First-principles data

When AuCrS2 (gold chromium sulfide) (P2/c) is calculated with PET-OMat-S (machine-learned potential) (remark: not the ground state; without LO-TO splitting), the top zone-centre optical mode is 380 cm-1. When intermetallic Zr2MnPt9 (P4/mmm) is calculated with SevenNet-l3i5 (machine-learned potential) (remark: without LO-TO splitting), the top zone-centre optical mode is 210 cm-1. We ran MACE-MPA-0 (machine-learned potential) on MgMn2B2 (magnesium manganese boride) (I4/mmm) (remark: without LO-TO splitting) and found that its top zone-centre optical mode is 495 cm-1. When MgBH5 (C2/c) is calculated with SevenNet-l3i5 (machine-learned potential) (remark: without LO-TO splitting), the top zone-centre optical mode is 2389 cm-1.